First-principles data

Task: estimate the PBEsol result for the Nb-Pd-Cu compound NbPd₆Cu (Cmmm) (P4/mmm site ordering).
Answer: volume 14.4 Å³/atom

Task: estimate the r2SCAN result for the rubidium copper manganese telluride RbCuMnTe₂ (I-4m2).
Answer: energy of formation -0.73 eV/atom